Calculations on Si self-diffusion in bulk diamond-cubic Si (with charge 0) with r²SCAN (remark: not checked against measurements) yield a Si self-interstitial formation energy of 4.13 eV.